Simulation summary

In experiments on Cr (Im-3m), the work function is 4.5 eV (approximate). According to DFT-r2SCAN, the (211) surface of Cr (Im-3m) (ending in Cr over Cr) has a WF of 4.0 eV.
At the r²SCAN+rVV10 with HSE06 band edges level, Hf at the Ge position in Ge4Se3S (P-1) (lattice site 2i, frac. coords [0.24, 0.62, 0.62]) (remark: further charges may be stable) shows an E(2+/+) - E_VBM of 0.73 eV and an E_CBM - E(2+/+) of 0.73 eV.
According to r²SCAN+rVV10 with HSE06 band edges, La on Sr's site in Sr3Al2As4 (C2/c) (site 4e at 0 0.1 0.25, in the growth that favours it most) has a defect formation energy ΔHD,q (q = +1, EF = EV) of -0.42 eV, a defect formation energy ΔHD,q (q = -1, EF = EV) of 3.07 eV and a defect formation energy ΔHD,q (q = -2, EF = EV) of 5.15 eV.
At the DFT-r2SCAN level, the (001) surface of TbPd2Si2 (I4/mmm) (ending in Tb over Si and, on the other side, ending in Si over 2 Pd) shows an averaged surface energy E_surf of 1.79 J m⁻² and a mean direction-averaged surface stress (tensile positive) of 0.2 N/m.
At the PBE0 level, a Zr–Mg defect pair (Zr_Hf–Mg_Hf) in baddeleyite-type hafnium oxide shows an E(0/2-) - E_VBM of 1.69 eV.
At the r²SCAN with HSE06 band edges level, Al at the Zr position in zirconium silicate (I4_1/amd) shows a zero-phonon transition energy for electron capture by the q = 0 defect of 5.19 eV, a relaxation energy E_rel (electron capture, initial charge 0) of 1.20 eV, an average vibrational quantum for electron capture by a centre of charge 0 of 75 meV, a Huang–Rhys factor S (lower bound, electron capture, q = 0) of 16.0, a classical barrier for nonradiative electron capture in the 0 charge state of 3.32 eV and an emission maximum assuming radiative electron capture by a center of charge 0 of 3.99 eV.
According to DFT-HSE06, the (0001) surface of HfS2 (P63/mmc) (ending in S over Hf, from the bulk band edges) has an ionisation energy of 7.0 eV.
According to r²SCAN+U, a random alloy of SrMo0.75Co0.25O3 (P4/mmm) (remark: The cell didn't keep the structure that is given, since the atoms of one kind of site moved 0.19 Å together, so its values are those of a distorted form; One of its two starts of the spins gave no result, and may have been far lower, so its energies are only upper limits) has a mixing energy of -122.5 meV atom⁻¹, a regular solution parameter Ω of -3.268 eV per shared site, a D_calc of 5.83 g cm⁻³ and a relative volume deviation from Vegard's law of 1.0 %.
At the r²SCAN+U level, CoCaP2O7(001) surface (P-1) (O-terminated, with O and CaP beneath) shows a vertical relaxation of surface oxygen (negative towards the centre of the slab) of -0.38 angstrom.
At the DFT-HSE06 level, a Ti–Mg defect pair (Ti_Hf–Mg_Hf) in HZO (Pc) (ordered alloy) shows a net spin magnetic moment ms at defect charge 0 of 0 μ_B, a net spin magnetic moment ms at defect charge -2 of 0 μ_B, a net spin magnetic moment ms at defect charge -3 of 1 μ_B and a net spin magnetic moment ms at defect charge -4 of 2 μ_B.
At the r²SCAN+rVV10 with HSE06 band edges level, an interstitial Cu atom in 2H-molybdenum disulfide (P6_3/mmc) shows an E(+/0) - E_VBM of 1.38 eV and an E_CBM - E(+/0) of 0.09 eV.
At the r²SCAN+rVV10 level, a random alloy of Ge0.933Cr0.067Te (R3m) shows a formation energy of -0.1 eV atom⁻¹.